Simulation summary

amorphous In-Ga-Zn oxide (In:Ga:Zn = 2:1:1), Ga atom (bonded to 5 O; 3.81 Å from the defect) at an O vacancy holding one H (charge -1; as H on metal; the missing O was bonded to 1 In, 1 Ga and 1 Zn; nearest metals Zn at 1.5 Å, Ga at 1.8 Å, In at 2.0 Å, Ga at 2.7 Å and Zn at 3.5 Å) by DFT (r2SCAN) (remark: not checked against measurements; a learned potential made the glass; the structure isn't a minimum in HSE06; it may ionize in a larger cell; metals trap two of the electrons, and in HSE06 such forms are almost never as stable as charge +1; without the cell's charged background, about 0.2 eV higher per unit of positive charge; with the core hole its sign may differ) => initial-state Ga 1s binding-energy shift (relative to its element's mean in the defect-free film) -0.28 eV, initial-state Ga 1s binding-energy shift (relative to the same atom without the defect) -0.28 eV
amorphous InGaZnO_x (In/Ga/Zn molar ratio 2/3/1), Ga atom (neighbours O at 1.82, 1.83, 1.83 and 1.89 Å; nearest metal Ga at 3.31 Å; 2.41 Å from the defect) at interstitial H (charge +1; as a hydroxyl; nearest metals Ga at 2.4 Å, Ga at 2.5 Å, Ga at 3.2 Å, Ga at 3.2 Å and In at 3.5 Å) by DFT (r2SCAN) (remark: not checked against measurements; a learned potential made the glass; includes a lasting rearrangement of the glass; without the cell's charged background, about 0.2 eV higher per unit of positive charge; with the core hole its sign may differ) => initial-state Ga 1s binding-energy shift (relative to its element's mean in the defect-free film) 0.02 eV, initial-state Ga 1s binding-energy shift (relative to the same atom without the defect) 0.23 eV